Calculated properties

Compound; Space group; Method; Remark; Result
Fm-3m NaCl(100) on P63/mmc InGaO3(0001); -; r2SCAN+rVV10 with HSE06 band edges; -; "VBM of NaCl relative to InGaO3 -0.0661 eV; CBM of NaCl relative to InGaO3 3.32 eV"
ZrHf3YCa2LiO12(001) surface; No. 76; r2SCAN; may be polar; specific surface energy 1.60 J/m²
InTa2TiB4; No. 47; r2SCAN; -; "volumetric mass density 10.05 g/cm3; energy above the convex hull of competing phases 223 meV/atom; atomisation energy per atom 6.61 eV/atom; D(EF) 0.37 per eV per atom"
Ca2NH; Fd-3m; r2SCAN; -; magnetic moment per atom 0.00 μB per atom
P-3m1 MgBr2(0001) on F-43m BeSe(110); -; r2SCAN+rVV10 with HSE06 band edges; -; "VBM of MgBr2 relative to BeSe -1.50 eV; CBM of MgBr2 relative to BeSe 0.622 eV"
Y6CN2; C2/m; r2SCAN+rVV10; -; magnetic moment per atom 0.00 μB per atom
Ga2HgO4; No. 227; HSE06; -; "calculated direct band gap 2.25 eV; calculated band gap with SOC 2.16 eV"
Fm-3m SrS(100) with a R-3c Ni3C(01-12) overlayer; -; r2SCAN+rVV10; -; "minimum distance across the interface d_min 2.26 angstrom; interface dipole 1.96 eV"
P2/c GdTaO4(001) on P-4m2 AlInP2(112) [zincblende (110)]; -; r2SCAN+rVV10 with HSE06 band edges; 4f levels left out; "VBM of GdTaO4 relative to AlInP2 -3.23 eV; CBM of GdTaO4 relative to AlInP2 0.187 eV"
Pnma YScO3(100) on P-43m Cu3NbS4(110); -; r2SCAN+rVV10 with HSE06 band edges; -; "VBM of YScO3 relative to Cu3NbS4 -1.52 eV; CBM of YScO3 relative to Cu3NbS4 2.20 eV"
Pmc21 AlGaN2(100) [wurtzite (11-20)] on I41/amd TiO2(101); -; r2SCAN+rVV10 with HSE06 band edges; -; "VBM of AlGaN2 relative to TiO2 1.88 eV; CBM of AlGaN2 relative to TiO2 2.68 eV"
F-43m ZnTe(110) on Pnma SrGd2O4(100), coincidence cell 2; -; r2SCAN+rVV10 with HSE06 band edges; 4f levels left out; "VBM of ZnTe relative to SrGd2O4 0.896 eV; CBM of ZnTe relative to SrGd2O4 -2.16 eV"